DFT results

trigonal ordered In0.5Al0.25Ga0.25N in P3m1 was studied in SevenNet-l3i5 (machine-learned potential), where its mean atomic volume equals 13.6 A^3/atom.